DFT results

With HSE06, we obtain for an In1 Po1 Rb1(001) slab (Cmcm) (5.5 Å film) (remark: doubtful: it includes the strain energy of another functional's geometry) a surface energy of 0.2 J/m2. With MACE-MPA-0 (machine-learned potential), we obtain for the (100) surface of SrMgZn (P4/nmm) (9.0 Å film) a surface energy of 0.6 J/m2. Calculations on the (010) surface of La3NiSi3 (Imm2) (8.7 Å film) with HSE06 (remark: doubtful: it includes the strain energy of another functional's geometry) yield a surface energy of 1.4 J/m2. With PET-MAD-S 1.6 (machine-learned potential), we obtain for a Pt2 Sr1 Zr1(110) slab (P4/mmm) (9.6 Å film) a surface energy of 1.0 J/m2. Calculations on the (001) surface of Ca8Mg2Rh (C2/m) (6.7 Å film) with LDA (remark: doubtful: it includes the strain energy of another functional's geometry) yield a surface energy of 0.7 J/m2. With r2SCAN, we obtain for the (10-10) surface of AuCoS2 (R-3m) (9.6 Å film) a surface energy of 1.1 J/m2. With vdW-DF, we obtain for a N2 W1 Y1(001) slab (Pnma) (15.6 Å film) (remark: doubtful: it includes the strain energy of another functional's geometry) a surface energy of 2.2 J/m2. Calculations on an Ir3 Ti4(10-10) slab (P63/m) (12.9 Å film) with HSE06 (remark: doubtful: it includes the strain energy of another functional's geometry) yield a surface energy of 2.5 J/m2.